crystal	system	functional	remark	result
InAs (F-43m) with S on 6.25% of the As sites (1.1×10²¹ cm⁻³)	periodic array of neutral dopants, at the undoped r2SCAN+rVV10 lattice, no spin-orbit coupling	HSE06 on r²SCAN geometries	this method missed its lab check; the sampled k-points may miss some valleys	Fermi energy referenced to the VBM 1.792 eV; optical band gap widening 1.529 eV; optical effective mass of electrons m*$_{opt}$ 0.249 m_e; unscreened Drude plasma energy 2.48 eV
InAs:Sn (F-43m, [Sn] = 1.1×10²¹ cm⁻³, 6.25% of the In sublattice)	periodically repeated neutral impurity, at the pure host's r2SCAN+rVV10 lattice constants, SOC not included	HSE06 on r²SCAN geometries	this method missed its lab check; the sampled k-points may miss some valleys	Fermi energy referenced to the VBM 1.687 eV; optical band gap widening 1.423 eV; optical effective mass of electrons m*$_{opt}$ 0.255 m_e; unscreened Drude plasma energy 2.45 eV
Te-doped 3C-SiC (F-43m) with 6.25% of the Si sites substituted (3.0×10²¹ cm⁻³)	periodically repeated neutral dopants, lattice constants fixed at the undoped r2SCAN values, no SOC	TASK on r²SCAN geometries	the same calculation in HSE06 missed its lab check; the Fermi level is uncertain	Fermi energy referenced to the VBM 3.174 eV
GaAs:Sn (F-43m, [Sn] = 1.4×10²¹ cm⁻³, 6.25% of the Ga sublattice)	periodically repeated neutral dopants, lattice constants fixed at the undoped r2SCAN values, no SOC	LAK on r²SCAN geometries	the same calculation in HSE06 missed its lab check; the Fermi level is uncertain; the sampled k-points may miss some valleys	Fermi energy referenced to the VBM 2.002 eV; optical band gap widening 0.655 eV
SnO$_2$ (P42/mnm) doped on the Sn site at an atomic ratio W/(W+Sn) of 4.17% (1.1×10²¹ cm⁻³)	periodically repeated neutral dopants, lattice constants fixed at the undoped r2SCAN values, no SOC	TASK on r²SCAN geometries	the same calculation in HSE06 missed its lab check; dopant states pin the Fermi level, so the carrier count is an estimate	Fermi energy referenced to the VBM 3.488 eV; optical band gap widening 0.951 eV; optical effective mass of electrons m*$_{opt}$ 0.362 m_e; unscreened Drude plasma energy 1.37 eV
InGaZnO$_4$ (space group R3m) doped with 1.4×10²¹ cm⁻³ Ge on 11.1% of the In sites	gallium and zinc occupying different crystal layers, neutral dopant superlattice, r2SCAN cell parameters of the undoped host, SOC excluded	TASK on r²SCAN geometries	the same calculation in HSE06 missed its lab check	Fermi energy referenced to the VBM 3.695 eV; optical band gap widening 1.039 eV; optical effective mass of electrons m*$_{opt}$ 0.479 m_e; unscreened Drude plasma energy 1.98 eV
InGaZnO4 (R3m) with Hf on 11.1% of the In sites (1.4×10²¹ cm⁻³)	crystal with Ga and Zn in separate layers, periodic array of neutral dopants, at the undoped r2SCAN lattice, site symmetry m, no spin-orbit coupling	TASK on r²SCAN geometries	the same calculation in HSE06 missed its lab check; another form is close in energy, and other methods may prefer it	Fermi energy referenced to the VBM 3.880 eV; optical band gap widening 1.224 eV; optical effective mass of electrons m*$_{opt}$ 0.489 m_e; unscreened Drude plasma energy 1.96 eV
As-doped 4H-SiC (P6₃mc, 1.0×10²¹ cm⁻³, 2.08% of Si sites substituted)	neutral dopant in a periodic supercell, quasi-cubic site with 4 C neighbors, undoped r2SCAN lattice parameters, 3m site symmetry, without SOC	LAK on r²SCAN geometries	the same calculation in HSE06 missed its lab check; another form is close in energy, and other methods may prefer it	Fermi energy referenced to the VBM 3.277 eV; optical effective mass of electrons m*$_{opt}$ 0.466 m_e; unscreened Drude plasma energy 1.73 eV
ZnO (P63mc) with Ga on 6.25% of the Zn sites (2.6×10²¹ cm⁻³)	periodic array of neutral dopants, at the undoped r2SCAN lattice, no spin-orbit coupling	LAK on r²SCAN geometries	the same calculation in HSE06 missed its lab check	Fermi energy referenced to the VBM 3.028 eV; optical band gap widening 1.792 eV; optical effective mass of electrons m*$_{opt}$ 0.577 m_e; unscreened Drude plasma energy 2.51 eV
Si$_3$Ge in the P-4m2 structure with 12.5% Sb occupancy of the Ge sublattice (1.5×10²¹ cm⁻³)	ordered alloy, periodically repeated neutral dopants, lattice constants fixed at the undoped r2SCAN values, no SOC	DFT-r2SCAN	the same calculation in HSE06 missed its lab check; the sampled k-points may miss some valleys	Fermi energy referenced to the VBM 1.042 eV; optical effective mass of electrons m*$_{opt}$ 0.456 m_e; unscreened Drude plasma energy 2.14 eV
GaAs (F-43m) at a substitutional Te doping level of 6.9×10²⁰ cm⁻³ (As-site dopant fraction x = 3.12%)	periodically repeated neutral dopants, lattice constants fixed at the undoped r2SCAN values, no SOC	LAK on r²SCAN geometries	the same calculation in HSE06 missed its lab check; the sampled k-points may miss some valleys	Fermi energy referenced to the VBM 2.005 eV; optical band gap widening 0.642 eV; optical effective mass of electrons m*$_{opt}$ 0.212 m_e; unscreened Drude plasma energy 2.11 eV
GaAs (F-43m) at a substitutional Se doping level of 8.1×10²⁰ cm⁻³ (As-site dopant fraction x = 3.7%)	periodically repeated neutral dopants, lattice constants fixed at the undoped r2SCAN values, no SOC	LAK on r²SCAN geometries	the same calculation in HSE06 missed its lab check; the Fermi level is uncertain; the sampled k-points may miss some valleys	Fermi energy referenced to the VBM 2.034 eV; optical band gap widening 0.664 eV
4H-SiC (space group P6₃mc) with 1.56% of the Si atoms replaced by Sb (7.6×10²⁰ cm⁻³)	neutral impurity under periodic boundary conditions, hexagonal-layer site surrounded by 4 C, site-symmetry group 3m, cell held at the undoped r2SCAN lattice, without spin-orbit coupling	TASK on r²SCAN geometries	the same calculation in HSE06 missed its lab check; another form is close in energy, and other methods may prefer it	Fermi energy referenced to the VBM 3.241 eV; optical effective mass of electrons m*$_{opt}$ 0.414 m_e; unscreened Drude plasma energy 1.59 eV
Al-substituted ZnO (P63mc, Zn-site dopant fraction 6.25%, dopant concentration 2.6×10²¹ cm⁻³)	periodically repeated neutral dopants, lattice constants fixed at the undoped r2SCAN values, no SOC	HSE06 on r²SCAN geometries	this method missed its lab check	Fermi energy referenced to the VBM 4.021 eV; optical band gap widening 1.746 eV; optical effective mass of electrons m*$_{opt}$ 0.538 m_e; unscreened Drude plasma energy 2.60 eV
C2/m β-Ga$_2$O$_3$ with 4.17% W-for-Ga substitution (1.6×10²¹ dopants per cm³)	neutral dopant in a periodic supercell, site coordinated by 6 O, undoped r2SCAN lattice parameters, C$_s$ site symmetry, without SOC	DFT-r2SCAN	the same calculation in HSE06 missed its lab check; dopant states pin the Fermi level, so the carrier count is an estimate	Fermi energy referenced to the VBM 3.521 eV; optical band gap widening 0.551 eV
SnO$_2$ (P42/mnm) doped on the O site at an atomic ratio H/(H+O) of 3.12% (1.7×10²¹ cm⁻³)	periodically repeated neutral dopants, lattice constants fixed at the undoped r2SCAN values, no SOC	LAK on r²SCAN geometries	the same calculation in HSE06 missed its lab check; the Fermi level is uncertain	Fermi energy referenced to the VBM 3.600 eV; optical band gap widening 1.648 eV
GaN (space group P63mc) with 2.08% O occupancy of the N sites (9.2×10²⁰ O atoms per cm³)	periodically repeated neutral dopants, lattice constants fixed at the undoped r2SCAN values, no SOC	LAK on r²SCAN geometries	the same calculation in HSE06 missed its lab check	Fermi energy referenced to the VBM 3.695 eV; optical band gap widening 1.151 eV; optical effective mass of electrons m*$_{opt}$ 0.428 m_e; unscreened Drude plasma energy 1.72 eV
GaAs (F-43m) at a substitutional Si doping level of 8.1×10²⁰ cm⁻³ (Ga-site dopant fraction x = 3.7%)	periodically repeated neutral dopants, lattice constants fixed at the undoped r2SCAN values, no SOC	LAK on r²SCAN geometries	the same calculation in HSE06 missed its lab check; the sampled k-points may miss some valleys	Fermi energy referenced to the VBM 1.933 eV; optical band gap widening 0.562 eV; optical effective mass of electrons m*$_{opt}$ 0.219 m_e; unscreened Drude plasma energy 2.26 eV
InP (F-43m) with Se on 3.7% of the P sites (7.3×10²⁰ cm⁻³)	periodic array of neutral dopants, at the undoped r2SCAN+rVV10 lattice, no spin-orbit coupling	LAK on r²SCAN geometries	the same calculation in HSE06 missed its lab check; the Fermi level is uncertain; the sampled k-points may miss some valleys	Fermi energy referenced to the VBM 2.432 eV; optical band gap widening 0.918 eV
H-substituted ZnO (P63mc, O-site dopant fraction 2.78%, dopant concentration 1.2×10²¹ cm⁻³)	periodic dopant array, charge state q = 0, cell fixed to the undoped r2SCAN lattice, local symmetry 3m, no SOC	HSE06 on r²SCAN geometries	this method missed its lab check; another form is close in energy, and other methods may prefer it	Fermi energy referenced to the VBM 3.608 eV; optical band gap widening 1.239 eV; optical effective mass of electrons m*$_{opt}$ 0.507 m_e; unscreened Drude plasma energy 1.79 eV
P-doped 3C-SiC (F-43m) with 3.7% of the Si sites substituted (1.8×10²¹ cm⁻³)	periodically repeated neutral dopants, lattice constants fixed at the undoped r2SCAN values, no SOC	TASK on r²SCAN geometries	the same calculation in HSE06 missed its lab check	Fermi energy referenced to the VBM 2.683 eV; optical effective mass of electrons m*$_{opt}$ 0.358 m_e; unscreened Drude plasma energy 2.63 eV
GaAs (F-43m) at a substitutional Te doping level of 8.1×10²⁰ cm⁻³ (As-site dopant fraction x = 3.7%)	periodically repeated neutral dopants, lattice constants fixed at the undoped r2SCAN values, no SOC	DFT-r2SCAN	the same calculation in HSE06 missed its lab check; the sampled k-points may miss some valleys	Fermi energy referenced to the VBM 1.706 eV; optical band gap widening 0.824 eV; optical effective mass of electrons m*$_{opt}$ 0.205 m_e; unscreened Drude plasma energy 2.34 eV
B-substituted ZnO (P63mc, Zn-site dopant fraction 6.25%, dopant concentration 2.6×10²¹ cm⁻³)	periodically repeated neutral dopants, lattice constants fixed at the undoped r2SCAN values, no SOC	LAK on r²SCAN geometries	the same calculation in HSE06 missed its lab check; the Fermi level is uncertain	Fermi energy referenced to the VBM 2.796 eV; optical band gap widening 1.559 eV
SnO$_2$ (P42/mnm) doped on the O site at an atomic ratio Br/(Br+O) of 2.08% (1.1×10²¹ cm⁻³)	periodic array of neutral dopants, at the undoped r2SCAN lattice, site symmetry m, no spin-orbit coupling	LAK on r²SCAN geometries	the same calculation in HSE06 missed its lab check; another form is close in energy, and other methods may prefer it	Fermi energy referenced to the VBM 3.469 eV; optical band gap widening 1.467 eV; optical effective mass of electrons m*$_{opt}$ 0.409 m_e; unscreened Drude plasma energy 1.97 eV
β-Ga2O3 (C2/m) with Ge on 4.17% of the Ga sites (1.6×10²¹ cm⁻³)	periodic array of neutral dopants, site beside 4 O, at the undoped r2SCAN lattice, site symmetry m, no spin-orbit coupling	DFT-r2SCAN	the same calculation in HSE06 missed its lab check; another form is close in energy, and other methods may prefer it	Fermi energy referenced to the VBM 4.183 eV; optical band gap widening 1.231 eV; optical effective mass of electrons m*$_{opt}$ 0.487 m_e; unscreened Drude plasma energy 2.12 eV
Se-substituted GaN (P63mc, N-site dopant fraction 2.78%, dopant concentration 1.2×10²¹ cm⁻³)	periodically repeated neutral dopants, lattice constants fixed at the undoped r2SCAN values, no SOC	LAK on r²SCAN geometries	the same calculation in HSE06 missed its lab check	Fermi energy referenced to the VBM 3.956 eV; optical band gap widening 1.441 eV; optical effective mass of electrons m*$_{opt}$ 0.467 m_e; unscreened Drude plasma energy 1.90 eV
Si (Fd-3m) with As on 0.781% of the Si sites (3.9×10²⁰ cm⁻³)	periodic array of neutral dopants, at the undoped r2SCAN lattice, no spin-orbit coupling	LAK on r²SCAN geometries	the same calculation in HSE06 missed its lab check	Fermi energy referenced to the VBM 1.269 eV; optical effective mass of electrons m*$_{opt}$ 0.350 m_e; unscreened Drude plasma energy 1.24 eV
C2/m β-Ga$_2$O$_3$ with 2.78% Cl-for-O substitution (1.6×10²¹ dopants per cm³)	neutral dopant in a periodic supercell, site coordinated by 3 Ga (1 tetrahedral), undoped r2SCAN lattice parameters, C$_s$ site symmetry, without SOC	TASK on r²SCAN geometries	the same calculation in HSE06 missed its lab check	Fermi energy referenced to the VBM 5.282 eV; optical band gap widening 1.239 eV; optical effective mass of electrons m*$_{opt}$ 0.497 m_e; unscreened Drude plasma energy 2.10 eV
Ia-3 In$_2$O$_3$ with 9.5×10²⁰ Ta atoms/cm³ occupying 3.12% of the In positions	r2SCAN cell dimensions of the dopant-free crystal, periodic neutral dopants on 6-coordinate sites with O ligands, local point group 2, spin-orbit effects excluded	DFT-r2SCAN	the same calculation in HSE06 missed its lab check; another form is close in energy, and other methods may prefer it	Fermi energy referenced to the VBM 3.312 eV; optical band gap widening 1.690 eV; optical effective mass of electrons m*$_{opt}$ 0.505 m_e; unscreened Drude plasma energy 2.28 eV
InGaZnO$_4$:F (R3m) at a doping concentration of 7.7×10²⁰ cm⁻³ (1.56% of O replaced)	crystal with Ga and Zn in separate layers, periodic array of neutral dopants, site beside 1 Ga and 3 Zn, at the undoped r2SCAN lattice, site symmetry 3m, no spin-orbit coupling	LAK on r²SCAN geometries	the same calculation in HSE06 missed its lab check; another form is close in energy, and other methods may prefer it	Fermi energy referenced to the VBM 2.953 eV; optical band gap widening 0.984 eV; optical effective mass of electrons m*$_{opt}$ 0.394 m_e; unscreened Drude plasma energy 1.64 eV
SiGe (F-43m) with Sb on 6.25% of the Ge sites (1.5×10²¹ cm⁻³)	ordered alloy, periodic array of neutral dopants, at the undoped r2SCAN lattice, no spin-orbit coupling	TASK on r²SCAN geometries	the same calculation in HSE06 missed its lab check; the sampled k-points may miss some valleys	Fermi energy referenced to the VBM 1.423 eV; optical effective mass of electrons m*$_{opt}$ 0.380 m_e; unscreened Drude plasma energy 2.31 eV
Si3Ge (P-4m2) with P on 4.17% of the Si sites (1.5×10²¹ cm⁻³)	ordered alloy, periodic array of neutral dopants, site beside 4 Si, at the undoped r2SCAN lattice, site symmetry -42m, no spin-orbit coupling	DFT-r2SCAN	the same calculation in HSE06 missed its lab check; another form is close in energy, and other methods may prefer it; the sampled k-points may miss some valleys	Fermi energy referenced to the VBM 1.113 eV; optical effective mass of electrons m*$_{opt}$ 0.477 m_e; unscreened Drude plasma energy 2.09 eV